When InP (100) with a CoSi overlayer is calculated with r²SCAN with HSE06 band edges (remark: this method failed a lab check: a barrier's change between two contacts on one III–V crystal; this method failed a lab check: a barrier's change between two nitrides or other such compounds on Si or Ge), the electron barrier is 0.35 eV and the hole barrier is 0.99 eV.
When AlN on GaN(0001) with F incorporated interstitially at the interface (incorporated dose: 2.85x10^14 at/cm2) is calculated with hybrid DFT (HSE06), the segregation energy (from the interior of GaN) is -0.52 eV, the segregation energy (from the interior of AlN) is 0.29 eV and the partition energy (inside AlN less inside GaN) is -0.81 eV.
When a film of Rh (111) on AlF<sub>3</sub> (01−12) (rhombohedral trifluoride type) is calculated with r²SCAN+rVV10 with HSE06 band edges, the electron barrier is 2.25 eV.
We ran DFT (r2SCAN) on InP (100) with an Y<sub>2</sub>C overlayer and found that its interface energy is -2.36 J/m².
We ran r²SCAN+rVV10 on half-Heusler ThNiSn (110)/orthorhombic PbZrO<sub>3</sub> (100) and found that its work of separation is 1.42 J/m², its shortest distance across is 2.06 Å and its interface dipole is 0.63 eV.
We ran DFT (r2SCAN) on ZrO<sub>2</sub> with a largely disordered NbNi metal gate, with 4.5 interfacial O atoms per nm² (remark: a learned potential made the glass; this method failed its lab check) and found that its effective work function is 4.102 eV.
When a film of Co (0001) on Sn-terminated SrSnO<sub>3</sub> (010) (orthorhombic perovskite type) is calculated with r²SCAN+rVV10 (remark: this method failed a lab check: a work of adhesion's change between two substrates), the work of separation is 1.95 J/m², the work of adhesion (at most twice the metal's surface energy) is 1.95 J/m² and the contact angle is 104 degrees.
When Cr(110) on YF3(111) (β-YF3 structure) is calculated with r²SCAN+rVV10 with HSE06 band edges, the electron barrier is 3.58 eV.